PBEsol gives Pd₅Au₇ in No. 12 an E_f of -0.06 eV per atom. r²SCAN+D3(BJ) gives Ti₂Pt₃Se₁₀ in No. 12 an E_f of -0.76 eV per atom. PBEsol predicts that cadmium metaniobate (CdNb₂O₆) in No. 38 has an E_f of -2.24 eV per atom. rVV10 gives MoSeTe in No. 44 an E_f of -0.38 eV per atom. PET-OMat-S (machine-learned potential) predicts that V₂FeS₄ in No. 12 has an E_f of -0.82 eV per atom. LDA predicts that a 2D sheet of tetragonal antiperovskite Li₂HOCl (1 layer) has an E_f of -1.77 eV per atom. MACE-MPA-0 (machine-learned potential) predicts that Ag₆SbAsO₈ in No. 195 has an E_f of -0.72 eV per atom. LDA predicts that BaAg₂Te₂ in No. 62 (remark: doubtful: it includes the strain energy of another functional's geometry) has an E_f of -0.77 eV per atom. AM05 gives Cu₂ZnGeTeSe₃ in No. 8 (remark: doubtful: it includes the strain energy of another functional's geometry) an E_f of -0.18 eV per atom. PBEsol predicts that Nb4W2Co8CuAg in Fmmm has an E_f of 0.04 eV per atom. r2SCAN predicts that Zr₅Pt₃ in No. 115 has an E_f of -0.81 eV per atom. r2SCAN predicts that LuSc₃Ni₂Ga₂ in No. 107 has an E_f of -0.57 eV per atom. PBEsol gives BeZn₄Te₅ in No. 82 an E_f of -0.39 eV per atom. r²SCAN+rVV10 gives InGaSSe in No. 160 (remark: doubtful: it includes the strain energy of another functional's geometry) an E_f of -0.69 eV per atom. HSE06 gives ordered Mg₀.₅Cd₀.₅Se in No. 122 an E_f of -1.09 eV per atom. r2SCAN predicts that SrCaCo₄Ga₂B₂ in No. 5 has an E_f of -0.09 eV per atom.